Calculated properties

crystal & system & theory & remark & result \\
\hline
a free-standing (100) film of 6 cation layers cut from monoclinic (P21/c) Hf0.5Zr0.5O2 & Hf and Zr in alternate planes, at -3% biaxial strain, bare & r2SCAN+rVV10 & the same calculation in HSE06 missed its lab check; the k-mesh can miss a band edge & depth of the bulk valence band maximum below the average of the two surface vacuum levels 7.74 eV \\
Pca2_1 ZrO2 (011) slab in vacuum (8 cation layers) & c-axis polarization, 4 H2O added to each side of the slab, in-plane cell area 38 Å² & one-shot HSE06 on r2SCAN+rVV10 orbitals and geometries & this method missed its lab check; some molecules are loosely bound and turn easily; sensitive to the arrangement of H; the k-mesh can miss a band edge & ionization energy from the bulk VBM at the positive polar surface 6.60 eV; ionisation energy I from bulk Ev at the surface with negative bound charge 7.47 eV \\
slab model of the monoclinic HfO2 (001) surface (P21/c, free-standing, 2 cation layers) & H2O uptake: 2 per 26 Å² per face & r2SCAN+rVV10 & not checked against measurements; sensitive to the arrangement of H; the k-mesh can miss a band edge & E_vac − E_VBM averaged over both surfaces 6.46 eV; electron affinity χ (two-surface average) 1.53 eV; calculated bandgap energy (counting any surface states) 4.9 eV \\
freestanding (010)-oriented brookite (Pbca) TiO2 film 2 cation layers thick & pristine surface, indexed using lattice parameters 9.2, 5.4 and 5.1 Å & one-shot HSE06 on r2SCAN+rVV10 orbitals and geometries & not checked against measurements; the film left that phase as it relaxed, and what it became depends on the search; the k-mesh can miss a band edge & E_vac − E_VBM averaged over both surfaces 9.29 eV \\